Q: What does r²SCAN+D3(BJ) give for Cl on the I site (site 2 of 4) in CdI3 (space group C2) (on 1 of 36 sublattice sites) (remark: doubtful: it includes the strain energy of another functional's geometry)?
A: The substitutional energy is 0.28 eV.

Q: What does hybrid DFT (HSE06) give for Mn on the Rh site in ScRh2CoB (space group P4/mmm) (on 1 of 12 sublattice sites) (remark: doubtful: it includes the strain energy of another functional's geometry)?
A: The substitutional energy is 1.59 eV.

Task: estimate the DFT (r2SCAN) result for Sb on the Os site in Cs2K2OsO4 (space group C2/m) (on 1 of 4 sublattice sites) (remark: doubtful).
Answer: substitutional energy 0.85 eV

Task: estimate the DFT-PBEsol result for Hf substituting for Zr in Zr3Mo3N4 (space group R32) (1 in 12).
Answer: substitutional energy 0.11 eV

Q: What does r²SCAN+rVV10 give for Pt on the Rh site in ScMnRh2 (space group P4/mmm) (on 1 of 16 sublattice sites)?
A: The substitutional energy is -0.68 eV.

Q: What does DFT-PBEsol give for Ca on the Ba site (10-fold site) in Ba2GeBi2 (space group C2/m) (on 1 of 12 sublattice sites)?
A: The substitutional energy is 0.72 eV.

Q: What does SG4 give for Ba on the Ca site in CaHfPd6 (space group P4/mmm) (on 1 of 4 sublattice sites) (remark: doubtful: it includes the strain energy of another functional's geometry)?
A: The substitutional energy is 0.93 eV.

Task: estimate the hybrid DFT (HSE06) result for Al substituting for As (site 2 of 2) in La6GeAs3S2 (space group P-1) (1 in 9) (remark: doubtful: it includes the strain energy of another functional's geometry).
Answer: substitutional energy 4.08 eV

Q: What does MACE-MPA-0 (machine-learned potential) give for Ge on the As site (next to 1 Al and 3 Ga) in Ga2Al2N3As (space group P1) (on 1 of 4 sublattice sites)?
A: The substitutional energy is 1.07 eV.

Task: estimate the r²SCAN+D3(BJ)-ATM result for Na substituting for Zn in spinel ZnGa2O4 (space group Fd-3m) (1 in 8).
Answer: substitutional energy 2.43 eV

Q: What does DFT-PBEsol give for Nb on the Ti site in NiCr2TiO6 (space group R3) (on 1 of 4 sublattice sites)?
A: The substitutional energy is 1.97 eV.

Q: What does DFT (r2SCAN) give for As on the P site (7-fold site) in Na6WP4 (space group P63mc) (on 1 of 16 sublattice sites)?
A: The substitutional energy is 0.06 eV.